Calculated properties

## MgZnO2 (P3m1), +2% equibiaxial strain in (0001)
PET-MAD-S 1.6 (machine-learned potential) results
average volume per atom: 12.0 Å^3/atom

## Al2Ga2NP3 (R3m), pressurized to 1.5 GPa
MACE-MPA-0 (machine-learned potential) results
average volume per atom: 18.3 Å^3/atom

## CoAgCu3 (I4mm), +1.6% biaxial strain in the (001) plane
PET-OMat-S (machine-learned potential) results
average volume per atom: 12.9 Å^3/atom

## In3GaP4 (P-43m)
MACE-MPA-0+D3(BJ) (machine-learned potential) results
average volume per atom: 24.5 Å^3/atom

## Sr2PbSnO6 (P4/mmm), pressurized to 4 GPa
DFT-LDA results
average volume per atom: 13.5 Å^3/atom

## Ge2SbGaTe5 (P3m1), +0.75% biaxial strain in the (0001) plane
rev-vdW-DF2 results
average volume per atom: 28.6 Å^3/atom

## ScInTe3 (P3m1)
r2SCAN+D3(BJ) results
average volume per atom: 34.6 Å^3/atom

## TaNbSe8 (P422)
PET-MAD-S 1.6 (machine-learned potential) results
average volume per atom: 23.0 Å^3/atom